First-principles data

1. cobalt antimony sulfide (P2_13), -0.5% uniaxial strain along [001]: DFT (PBE) energy relative to the unstrained cell 0.342 meV/atom, uniaxial stress, positive in tension -1.202 GPa
2. PbHgMn4 (P-6m2), -2.4% biaxial strain in the (10-10) plane: SevenNet-0 (machine-learned potential) energy relative to the unstrained cell 5.997 meV/atom, mean in-plane stress, positive in tension -2.288 GPa
3. PbSc2S4 (Pnma), -1.2% biaxial strain in the (001) plane: PET-MAD-S 1.6 (machine-learned potential) energy relative to the unstrained cell 2.423 meV/atom, mean in-plane stress, positive in tension -1.538 GPa
4. nevskite (BiSe) (P-3m1), -1.6% biaxial strain in the (0001) plane: PBE+D3(BJ) energy relative to the unstrained cell 3.722 meV/atom, mean in-plane stress, positive in tension -1.244 GPa